Simulation summary

RaGa2I6 (space group R3); r²SCAN+rVV10; layer thickness z<sub>max</sub> − z<sub>min</sub> from atomic coordinates 4.40 Å; layer strain upon isolation from the bulk 0.0 %; bulk layer spacing d 7.83 Å; nearest atom-pair distance across the interlayer gap 4.21 Å